DFT results

We ran r2SCAN+rVV10 on a shorted capacitor of tetragonal (P4mm) BaTiO3 (001) on SrO-ended SrRuO3(001) and under Au(001) (17 cation planes thick, ending in TiO2, cubic perovskite SrRuO3 and fcc Au strained to fit the film, abrupt single-domain model, polarized away from the top interface, reached by spontaneous reversal from the opposite polarity, at the interface that the polarization points away from) (remark: not checked against measurements) and found that its d_int (last cation plane of the film to first plane of the electrode) is 2.53 Å, its first-layer buckling of the electrode is 0.00 Å, its Bader charge per unit area of the electrode half nearer the interface is 0.69 e/nm², its average Bader charge of the film's outermost O atoms is -1.20 e and its maximum vertical offset Δz of the film's O from its outermost cations (positive toward the electrode) is 0.13 Å. When the (V_O + Lu_Hf) complex in baddeleyite-type HfO2 (O site type: 3 × Hf at mean 2.08 Å, spin polarization 0 μB at q = -1 and 1 μB at q = -2) is calculated with HSE06 hybrid DFT (remark: the pair isn't bound at some charges; such energies were too low in their lab check), the Franck-Condon photoionization energy for electron release from charge -2 is 0.93 eV. We ran LDA on r2SCAN+rVV10 geometries on a free-standing (-111) film of 6 cation layers cut from monoclinic (P21/c) ZrO2 (2×1 cell, bare, doped with 2 La for Zr and 1 O vacancy per 89 Å² cell, dopants in the outermost cation layer) (remark: the same calculation in r2SCAN+rVV10 missed its lab check) and found that its energy change on moving La from the middle of the film to the given site (negative if favorable) is -1.668 eV per La. When an In atom (bonded to 5 O; 3.95 Å from the defect) at interstitial H (charge -1; as a hydroxyl; nearest metals Ga at 2.3 Å, Ga at 2.4 Å, In at 2.6 Å, In at 2.8 Å and Ga at 3.0 Å) in non-crystalline In-Ga oxide of metal composition In:Ga = 2:1 is calculated with r2SCAN meta-GGA (remark: not checked against measurements; a learned potential made the glass; it may ionize in a larger cell; metals trap two of the electrons, and in HSE06 such forms are almost never as stable as charge +1; includes a lasting rearrangement of the glass; without the cell's charged background, about 0.2 eV higher per unit of positive charge; with the core hole its sign may differ), the initial-state contribution to the In 1s binding energy shift from the average over In atoms in the defect-free film is 0.03 eV and the In 1s binding energy shift in the initial-state approximation, relative to the same atom without the defect is 0.01 eV. We ran HSE06 ΔSCF on a Si atom (bonded to 1 O at 1.64 Å and 3 Si at 2.33 to 2.42 Å; bonded to the added O; 0.7 Å into the Si from the interface) at a Si dangling bond (backed by three Si) with added OH (charge 0; 0.5 Å into the amorphous HfO2 from the interface) in a stack of HfO2 on Si(001) (remark: atoms' shifts narrowly missed their lab check; one small model of the interface; the frozen core made Si's shifts 12% too large in test molecules) and found that its Si 2p core-level binding-energy shift ΔE_B from the average peak position inside the pristine silicon is 0.58 eV. When an O atom (of a hydroxyl; neighbours Ga at 1.87 Å (which has 4 O), In at 2.25 Å (6 O); H at 0.971 Å; 0.97 Å from the defect) at interstitial H (charge +1; as a hydroxyl; nearest metals Ga at 2.3 Å, In at 2.8 Å, Ga at 3.0 Å, Zn at 3.1 Å and Ga at 3.2 Å) in amorphous InGaZnO_x (In/Ga/Zn molar ratio 1/4/1) is calculated with HSE06 ΔSCF on r2SCAN geometries (remark: a learned potential made the glass; includes a lasting rearrangement of the glass; without the cell's charged background, about 0.2 eV higher per unit of positive charge), the core-electron binding energy shift ΔCEBE of O 1s from the O mean in the defect-free film is 1.43 eV. When Si3H8* dissociation to SiH3SiHSiH3* + H* on the (112) face of Si-terminated tetragonal MoSi2 carrying 2.4 (CH3)3CN per nm² (surface cell area 1.65 nm²) is calculated with rev-vdW-DF2 (remark: the barrier may be too low, as DFT didn't follow the whole path), the d(Si–H) at the transition state for the bond being cleaved is 2.24 Å, the ν‡ (magnitude of the imaginary frequency, fixed slab) is 44 cm-1, the net adsorbate charge at the transition state from Bader analysis is -0.77 e and the ZPVE correction to the forward barrier height is -0.08 eV. We ran r2SCAN-D4//rev-vdW-DF2 on the sublimation In2(dmae)2(Me)4(s) → In2(dmae)2(Me)4(g) (molecular crystal, space group Pna21) (remark: the same calculation in rev-vdW-DF2 missed its lab check on differences between like compounds) and found that its energy of sublimation in the static-lattice approximation is 112.1 kJ/mol, its heat of sublimation at 298 K is 107.6 kJ/mol and its D4 dispersion contribution to the static sublimation energy is 72.1 kJ/mol. When the elementary step CH3NH* → CH2NH* + H* on the Al/Cu-terminated θ-CuAl2(101) surface is calculated with rev-vdW-DF2 (remark: not checked against measurements), the ΔE_rxn (species adsorbed separately) is 0.54 eV. When cation-codoped polar orthorhombic ZrO2 containing Y (6.25% of cation sites) and W (3.12% of cation sites) (zero stress, one Zr29Y2WO64 special quasirandom structure (SQS)) is calculated with r2SCAN+rVV10, the cell volume divided by the number of cation sites is 34.12 Å^3 and the average polar anion displacement relative to the fluorite structure is 0.284 Å. When a Zn atom (bonded to 5 O at 1.93 to 2.41 Å) in amorphous InGaZnO_x (In/Ga/Zn molar ratio 1/3/6) (no defects, quench #6) is calculated with r2SCAN meta-GGA (remark: such values missed their lab check; a learned potential made the glass), the zinc-67 quadrupolar coupling C_Q is 18.0 MHz and the η (EFG) is 0.71. We ran r2SCAN+rVV10 on a surface Al atom (bonded to 3 N, and to N of the adsorbate; 0.1 Å above the adsorbate-free surface's top heavy atom; one of 3 alike) beside reacted W(NtBu)2(NMe2)2 (split into C10H24N3W (on Al and N) and C2H6N (on Al)) on bare AlN(10-10) surface (adsorbed at an areal density of 0.59/nm²) (remark: other products may be lower) and found that its shortest Al–N bond is 1.79 Å, its length of the longest aluminum–nitrogen bond is 1.93 Å and its Al(surface)-N(adsorbate) bond distance is 2.00 Å. We ran DFT (PBEsol) on wurtzite GaN with Zn on 37.5% of the cation sites and Mo on 12.5% of the cation sites (stress-free, one quasi-random Ga24Zn18Mo6N48 cell, uniform polarization reversal through the layered hexagonal structure) (remark: not checked against measurements; a structure wasn't relaxed in its final electronic state; a structure has almost no gap, so the k-mesh may be too coarse; an electronic state is unsure) and found that its energy difference between the reversed and initial states at fixed dopant positions is 10.5 meV per formula unit. When the band of the Ge-H stretch of GeH bonded to three Si (one mode per cell) at the reacting site before the step O-H* + HfCl4 → O-HfCl3* + HCl on Si0.5Ge0.5(100) bearing OH at the Si end and H at the Ge end of each dimer, zigzagging along the dimer row (cell area 1.2 nm²) is calculated with r2SCAN+rVV10 (remark: one random arrangement of the alloy), the band position (harmonic approximation) is 2040 cm-1, the Morse-estimated fundamental ν_01 is 1958 cm-1 and the ν̃_harm with H replaced by ²H is 1452 cm-1. When an O atom (bonded to 1 In, 2 Ga and 1 Zn; to 1 In, 1 Ga and 1 Zn without the defect; 3.16 Å from the defect) at interstitial H (charge -1; as a hydroxyl; nearest metals Ga at 2.4 Å, Zn at 2.6 Å, In at 2.8 Å, Ga at 3.0 Å and Ga at 3.1 Å) in amorphous In-Ga-Zn oxide (In:Ga:Zn = 2:3:1) is calculated with LAK on r2SCAN geometries (remark: such values missed their lab check; a learned potential made the glass; metals trap two of the electrons, and in HSE06 such forms are almost never as stable as charge +1; includes a lasting rearrangement of the glass), the ¹⁷O C_Q is 3.08 MHz. We ran rev-vdW-DF2 on a bilayer of GaSe-type GaInSe2 (Se-In-Ga-Se from the bottom) on SnSe2 midway between AbC AbbA and AbC BccB stacking (stacking sequence read from the bottom up, capital letters denote anions, lattice-matched by strain) (remark: not checked against measurements; sensitive to the choice of valence shells) and found that its energy relative to AbC AbbA stacking is 22.21 meV per unit cell and its spacing of the atomic planes bounding the van der Waals gap is 3.160 Å.